Simulation summary

gaseous MoO2Cl2(OMe2) by PBE0-D3(BJ) -> dipole moment 4.38 D, HOMO level -8.73 eV, calculated HOMO-LUMO separation 5.67 eV, vibrational zero-point energy 240.8 kJ/mol, standard molar entropy S°_m(298 K) 450 J/(mol K), calculated harmonic wavenumber of the strongest IR absorption band 1022 cm^-1
bare Cu(111), reaction PhCOOH → C7H5O2* + H* (by C-H scission; PhCOOH = benzoic acid), 0.88 nm² cell, gas at 10 Pa by transition-state theory on r²SCAN+rVV10 (remark: this method missed its lab check on sticking probabilities; with estimated vibrations) -> log10 of the forward prefactor in s⁻¹ at 250 °C, with the adsorbed state as the initial state 12.6, common logarithm of the forward reaction rate coefficient (per second, from the adsorbed state) at 250 °C -1.1
amorphous Nb2O5, reaction Nb-O + H2O → Nb-OH + H-O of one molecule with one Nb-O bond, mean over 3 typical bonds by r²SCAN+rVV10 (remark: this method missed its lab check on reaction energies; a learned potential made the glass; the search is unsure in glasses with a metal; at some sites the attacked bond doesn't fully break) -> reaction energy relative to the gas-phase molecule and the pristine glass (negative = exothermic) -0.27 eV
dissociation of MoOCl(NH2) into MoCl(NH2) and O in the gas phase by CCSD(T)//ωB97X-D3(BJ) (remark: not checked against measurements; some of this molecule's thresholds have a large triples correction; a ground state's spin is unsure) -> bond dissociation energy D_0 6.60 eV
Ti2CN (space group I4_1/amd, no. 141), H trapped at a vacancy of Ti, hydrogen with 1 C in its first coordination shell by r²SCAN -> minimum H-C distance 1.11 Å, distance from H to the nearest ideal Ti lattice site (vacant) 1.05 Å
pristine α-Al2O3(0001), C atom (bonded to 3 H and C; one of 4 alike) of intact adsorbed SiH3(NiPr2), adsorbed at an areal density of 0.73/nm² by PBEsol ΔSCF on r²SCAN+rVV10 geometries (remark: its lab check passed, but had no case like this; at best metastable, as a reacted form is lower) -> binding energy Eb of the carbon 1s level with respect to the vacuum level of the surface without adsorbates (calibrated to one measured line) 289.80 eV
methylated amorphous SiO2 (a model of SiOCH), with 2.8 Si-CH3 and 1.4 OH per nm², (ethylcyclopentadienyl)(pyrrolyl)ruthenium adsorbed on a full inhibitor layer of acetic acid (bound by AcOH + OH* → C2H3O2* + H2O; 0.7 per nm²), 1.45 nm² cell by r²SCAN+rVV10 (remark: not checked against measurements; one patch of a glass that a learned potential made; the slab may have a lower form) -> energy of molecular adsorption, with negative values meaning bound -0.65 eV
polar o-phase (Pca21) Hf0.5Zr0.5O2 (001) film with 6 layers of metal ions and vacuum on both sides, c is the polar axis, cation planes alternate between Hf and Zr, top and bottom surfaces each gain 4 H2O per cell (26 Å²), face names follow the as-cut polarization by HSE06 on r²SCAN+rVV10 geometries (remark: not checked against measurements; the film left that phase as it relaxed, and what it became depends on the search) -> surface excess energy per unit area relative to the parent crystal and gaseous H2O at 0 K, averaged over both sides -0.814 J/m², total energy referenced to the bulk monoclinic (P21/c) crystal and isolated H2O molecules at T = 0 K -156.7 meV per cation
aqueous-phase Si–O bond scission in the SiO2 cluster model SiF3-OSi(OH)3 by HO2⁻ without O–O cleavage in the anion, 3 extra explicit H2O, [etchant] = 1 M, associative alternative to the lowest pathway found by PBE0-D3(BJ)/SMD//B3LYP-D4 (remark: this method missed its lab check; the vibrations don't confirm a saddle) -> ΔG‡ at 25 °C (maximum rise in G from the reactants or any prior minimum) 59.4 kJ/mol
clean tungsten (110) versus OH-terminated amorphous SiO2 (4.1 OH/nm²), initial uptake of tetrakis(dimethylamido)zirconium after the inhibitor acetic acid (100 Pa; a layer with a one-molecule gap in each cell wherever it stays), precursor supplied at 10 Pa by transition-state theory on r²SCAN+rVV10 (no better than guessing on published processes) (remark: this method missed its lab check on sticking probabilities; first steps on ideal surfaces, not a film's selectivity; one patch of a glass that a learned potential made; the slab has a lower form; this approach missed its lab check on selectivity; uptake on SiO2 is rough; uptake on W(110) is rough) -> log10 of the uptake rate ratio of W(110) to SiO2 at 150 °C -27.0, log10 of the uptake rate ratio of W(110) to SiO2 at 250 °C -22.9
SiHCH3(a) → SiCH3(a) + H(a) on the Co(0001) facet by rev-vdW-DF2 (remark: not checked against measurements) -> ΔE_rxn (species adsorbed separately) -0.22 eV
InGaZnO4 (indium gallium zinc oxide) (space group P2/m, no. 10), Si on the Ga site paired with an In monovacancy, Ga and Zn ordered in rows, charge -1, spin 1/2, on the In site with 6 O at a mean 2.19 Å, about C1 symmetry, nucleus: Si with 4 O at 1.62 to 1.68 Å, part of the defect, 3.82 Å from the atom with the most spin by HSE (remark: the isotropic part lacks core polarization) -> ²⁹Si A-tensor principal component of least magnitude -0.35 MHz, middle principal silicon-29 HFC value by magnitude 0.45 MHz, largest-magnitude principal value of the ²⁹Si hyperfine tensor 0.50 MHz
Si(100)-(2×1), with one Cl on each dimer atom, reaction Cl* + Si2H6 → H* + SiH2(SiH3)Cl, 1.18 nm² cell, gas at 10 Pa by transition-state theory on ωB97M-V//r²SCAN+rVV10 (remark: r2SCAN+rVV10 missed its lab check on sticking probabilities; a lower, reacted state exists) -> log10 of the site-normalised net rate (s⁻¹) at 150 °C, parallel reactions not considered -15.1, log10 of the site-normalised net rate (s⁻¹) at 250 °C, parallel reactions not considered -12.1, log10 of the site-normalised net rate (s⁻¹) at 350 °C, parallel reactions not considered -10.0, log10 of the site-normalised net rate (s⁻¹) at 450 °C, parallel reactions not considered -8.5
Ag_6 cluster on the clean Ta-terminated θ-TaN(0001) surface, not reacted with the substrate by RPBE (remark: the same calculation in r2SCAN+rVV10 missed its lab check) -> energy of the heaped or upright form less the flat-lying form 0.69 eV
elementary step *Nb(N(CH3)2)5 → *Nb(N(CH3)2)4 + *N(CH3)2 over the Si-terminated NbSi2 (10-12) facet by RPBE//rev-vdW-DF2 (remark: this method puts whole depositions too far uphill) -> ΔE_rxn (species adsorbed separately) -1.41 eV
amorphous In-Ga oxide (In:Ga = 3:1), In atom (bonded to 5 O; 2.27 Å from the defect) at an O vacancy (charge +2; the missing O was bonded to 3 In and 1 Ga; nearest metals Ga at 1.9 Å, In at 2.3 Å, In at 2.5 Å, In at 2.5 Å and In at 3.4 Å) by r²SCAN (remark: such values missed their lab check, which had only other elements; a learned potential made the glass; includes a lasting rearrangement of the glass) -> QCC C_Q for In-115 -376 MHz, asymmetry parameter of the nuclear quadrupole interaction 0.73
SiMe3F adsorbed on Si0.5Ge0.5(100)-(2×1), with one H on each dimer atom, non-dissociative adsorption, θ = 0.82 nm⁻² by r²SCAN+rVV10 (remark: one random arrangement of the alloy) -> smallest interatomic distance between non-bonded adsorbate H and surface H atoms 2.29 Å
bare TiN(100) versus amorphous Si3N4 with 4.3 NH2 and 4.3 NH per nm², initial uptake of TiCl4 after the inhibitor acetic acid (100 Pa; a full layer wherever it stays), precursor at 10 Pa by transition-state theory on rev-vdW-DF2//r²SCAN+rVV10 (no better than guessing on published processes) (remark: this method missed its lab check on sticking probabilities; first steps on ideal surfaces, not a film's selectivity; one patch of a glass that a learned potential made; the limits are for a further step that takes 1 s or no time; the slab has a lower form; this approach missed its lab check on selectivity; uptake on TiN(100) is rough) -> lower limit of log10 of the uptake rate on TiN(100) over that on Si3N4 at 150 °C -7.9, lower limit of log10 of the uptake rate on TiN(100) over that on Si3N4 at 250 °C -9.0, lower limit of log10 of the uptake rate on TiN(100) over that on Si3N4 at 350 °C -9.7, upper end of the estimated range of log10 of the TiN(100)-to-Si3N4 uptake rate ratio at 150 °C 3.1, upper end of the estimated range of log10 of the TiN(100)-to-Si3N4 uptake rate ratio at 250 °C 2.4, upper end of the estimated range of log10 of the TiN(100)-to-Si3N4 uptake rate ratio at 350 °C 1.9
Ti adatom on free-standing phosphorene by rev-vdW-DF2 (remark: the same atoms are lower as another defect; not checked against measurements) -> binding energy of the free neutral atom to the sheet (positive if bound) 3.73 eV
an O vacancy near the interface of amorphous ZrO2 on amorphous Al2O3, 0.1 Å into the amorphous Al2O3 from interface 1, total charge 0, reaction: the O vacancy + H2 → 2 H on its cations by RPBE (remark: one path at one site in one model; the start was held apart, and is no minimum; the H2 is bound to the site; not checked against measurements) -> energy of reaction (final minus initial state) -1.09 eV
gas-phase dissociative electron attachment e⁻ + MeC≡CMe → CH3CC + CH3⁻, parent molecule: 2-butyne by r²SCAN-D4//ωB97X-D3(BJ) (remark: not checked against measurements) -> thermodynamic threshold energy at 0 K 5.27 eV
180° ferroelectric domain wall lying in the (10-10) plane of wurtzite Al0.750Lu0.250N, inversion boundary IDB* with zigzag structure, one sample of random alloy disorder on 216 sites by r²SCAN+rVV10 (remark: not checked against measurements) -> γDW 148 mJ/m², mean ΔEDW,mig (flat wall, single step) 409 mJ/m²
clean Ru(0001), reaction [CHO2]* + HfCl4 → Cl* + [CHO2]HfCl3* at a full inhibitor layer of HCOOH (bound by HCOOH → CHO2* + ½ H2; 7.6 per nm²), less one molecule per cell,, 1.57 nm² supercell, gas pressure 10 Pa by transition-state theory on rev-vdW-DF2//r²SCAN+rVV10 (remark: not checked against measurements; with estimated vibrations) -> kB T² d ln k/dT for the reaction from the adsorbed state at 250 °C 0.35 eV, common logarithm of the forward reaction rate coefficient (per second, from the adsorbed state) at 250 °C 9.7, lg(k_rev/s⁻¹), T = 250 °C 12.5, log10 of the forward turnover frequency in s⁻¹ at 250 °C, neglecting the reverse reaction 4.1
amorphous WO3 with an OH density of 4.1 nm⁻², as a model of native W oxide, MoO2Cl2 adsorbed on a full inhibitor layer of ethanol (bound by EtOH + OH* → C2H5O* + H2O; 3.4 per nm²), A = 1.46 nm² per cell by optB88-vdW//r²SCAN+rVV10 (remark: not checked against measurements; one patch of a glass that a learned potential made) -> energy of molecular adsorption, with negative values meaning bound -0.82 eV